| Compound | Symmetry | Case | Theory | Result |
|---|---|---|---|---|
| Hf2NbSi | #123 | lattice fixed to that of Hf2NbGa | DFT-PBEsol | N(E) within ~0.2 eV of EF 0.759 states/eV per atom; ⟨vF⟩ 3.408 10⁵ m/s; ħω_p (directional average) 4.203 eV; in-plane Drude plasma frequency 4.592 eV; intraband plasma frequency ωp (E ∥ c) 3.289 eV; ρ0λ averaged over transport directions 11.85 10⁻¹⁶ Ω m² |
| WMoPtNi | Pmmm | - | DFT-HSE06 | N(E) within ~0.2 eV of EF 0.584 states/eV per atom; ⟨vF⟩ 4.071 10⁵ m/s |
| RhPdAs | #216 | - | AM05 | N(E) within ~0.2 eV of EF 0.601 states/eV per atom; ⟨vF⟩ 4.198 10⁵ m/s; Voigt–Reuss–Hill shear modulus 24.44 GPa; E_Hill 70.31 GPa; stiffness matrix element C11 198.7 GPa; stiffness matrix element C12 185.5 GPa |
| NbCd3 | #221 | - | DFT-HSE06 | N(E) within ~0.2 eV of EF 0.357 states/eV per atom; ⟨vF⟩ 5.766 10⁵ m/s |